| Compound | Symmetry | System | Theory | Remark | Result |
|---|---|---|---|---|---|
| near-interface Si dangling bond with three C neighbours in SiO<sub>2</sub> on the polar 4H-SiC surfaces | - | 0.8 Å into the 4H-SiC from interface 1, the Si face, (0001), of 4H-SiC against SiO2, total charge +1, reaction: Si-H + H in a bond of the channel → bare Si + H2 | r2SCAN meta-GGA | one path at one site in one model; the H2 is bound to the site; the same calculation in HSE06 missed its lab check | energy of the initial state relative to the neutral dangling bond alone, H2 in the gas and a hole at the valence edge of 4H-SiC -0.57 eV; energy of the transition state relative to the neutral dangling bond alone, H2 in the gas and a hole at the valence edge of 4H-SiC -0.06 eV; energy of the final state relative to the neutral dangling bond alone, H2 in the gas and a hole at the valence edge of 4H-SiC -0.95 eV |
| adsorbed Ru2 cluster on the basal plane of monolayer 1T-PtSe<sub>2</sub> | - | - | r2SCAN+rVV10 | this method missed its lab check; reactions weren't searched for, so a lower one may exist | energy difference E(surface bonds broken) − E(lowest intact form) -1.62 eV |
| Au | Fm-3m | Pb on Au's site at the top of the slip by 1/6[11-2] on (111) | r2SCAN meta-GGA | - | net atomic charge of Pb from Bader analysis, site nearest the fault plane 0.73 e; nearest-neighbor distance of Pb on the site nearest the fault plane 2.94 Å; Bader charge of Pb far from the fault 0.73 e; distance between Pb and its closest neighboring atom, far from the fault 2.977 Å; relaxation volume far from the fault 10.0 Å³ |
| bare NiSi (010) substrate (Pnma axes, b < a, c) | - | surface Ni atom (bonded to 4 Si, and to N of the adsorbate; 0.3 Å above the adsorbate-free surface's top heavy atom) beside intact adsorbed N2, θ = 0.89 nm⁻² | r2SCAN on r2SCAN+rVV10 geometries | the thin slab distorts; the surface is metastable, as it has a lower form | ground-state Bader charge of Ni -0.23 e; Bader charge on Ni in the core-hole state, including the charge of the hole 0.10 e |
| intermediate of the gas-phase ligand exchange Ru(Me-amd)2(CO)2 + Si2H6 → RuH(Me-amd)(CO)2 + CH3NC(CH3)N(CH3)SiH2SiH3 | - | singlet, with both the old and the new bonds; Me-amd: N,N'-dimethylacetamidinate | PBE0-D3(BJ)//ωB97X-D3(BJ) | not checked against measurements | ΔH_298 with respect to the isolated reactants -10.3 kJ/mol |
| the gas-phase reaction [In(NEtMe)]2 → 2 In(NEtMe) | - | - | r2SCAN-D4//PBE0-D3(BJ) | not checked against measurements | heat of dissociation at 298 K 115.1 kJ/mol |
| P42/nmc tetragonal Hf<sub>0.5</sub>Zr<sub>0.5</sub>O<sub>2</sub>, Sc on 12.5% of cation sites, compensating O vacancies on 3.12% of O sites | - | stress-free, Hf<sub>14</sub>Zr<sub>14</sub>Sc<sub>4</sub>O<sub>62</sub> SQS supercell, one configuration | r2SCAN+rVV10 | not checked against measurements | shortest cell edge in the pseudocubic setting 5.059 Å; intermediate pseudocubic lattice constant 5.062 Å; largest of the three pseudocubic cell lengths 5.135 Å |
| short-circuited Mo(110)/Hf<sub>0.5</sub>Zr<sub>0.5</sub>O<sub>2</sub>(001)/Mo(110) capacitor with a polar Pca2_1 film | - | 8 cation planes thick, ordered alloy, at -2% biaxial strain, bcc Mo strained to fit the film, abrupt single-domain model, polarization counted from cubic fluorite, at the interface that the polarization points toward | r2SCAN+rVV10 | not checked against measurements | areal density of Hf(film)–Mo(electrode) contacts 14.5 per nm²; closest Hf(film)···Mo(electrode) contact 2.87 Å; mean interfacial bond length between film Hf and electrode Mo 3.25 Å |